We ran r²SCAN on C1 O2 Zr6 (space group P-31m) and found that its total magnetic moment per atom is 0.00 μB/atom.
We ran r²SCAN on Al1 La2 Mn2 Na2 O10 (space group I4mm) and found that its total magnetic moment per atom is 0.00 μB/atom.
We ran r²SCAN on chalcopyrite-ordered In0.5Ga0.5As and found that its total magnetic moment per atom is 0.00 μB/atom.
We ran HSE06+D3 on Al2 In1 Te3 (space group C2/m) and found that its total magnetic moment per atom is 0.00 μB/atom.
We ran r²SCAN on Ge3 Se2 Te1 (space group Pnma) and found that its total magnetic moment per atom is 0.00 μB/atom.
When Ag1 Cs1 H1 P1 (space group Pnma) is calculated with r²SCAN, the total magnetic moment per atom is 0.00 μB/atom.
We ran r²SCAN on Ag3 Nb1 S4 (space group P-43m) and found that its total magnetic moment per atom is 0.00 μB/atom.
When Au1 Pt3 (space group R-3m) is calculated with r²SCAN (remark: the magnetic order is undecided), the total magnetic moment per atom is 0.07 μB/atom.
When Er6PtCl10 (space group P-1) is calculated with r2SCAN+rVV10 (remark: 4f moments left out), the total magnetic moment per atom is 0.00 μB/atom.
When Ca9 Li3 Mg34 Nd3 Zn9 (space group R3m) is calculated with r²SCAN (remark: 4f moments left out; the magnetic order is undecided), the total magnetic moment per atom is 0.01 μB/atom.
When AgVO3 (silver metavanadate) (space group R3m) is calculated with r2SCAN+U, the total magnetic moment per atom is 0.00 μB/atom.
We ran GGA-PBEsol on Al12 W1 (space group Im-3) and found that its total magnetic moment per atom is 0.00 μB/atom.
When La2Pd3Hg5 (space group Ibam) is calculated with r²SCAN, the total magnetic moment per atom is 0.00 μB/atom.
When ordered CoSn1.75Ge0.25 (space group Amm2) is calculated with r²SCAN, the total magnetic moment per atom is 0.00 μB/atom.
We ran r²SCAN on Li5 Mn3 N3 (space group P-62m) and found that its total magnetic moment per atom is 0.00 μB/atom.
We ran r²SCAN on Ge1 O2 Pb1 Sr6 (space group Pmc2_1) and found that its total magnetic moment per atom is 0.00 μB/atom.